First-principles data

Sc3AlInN5 in P2/m
functional: PBE
remark: doubtful: it includes the strain energy of another functional's geometry
Sc3In2N5–Sc3Al2N5 mixing energy (R-3m endmembers as reference): 44.67 meV atom⁻¹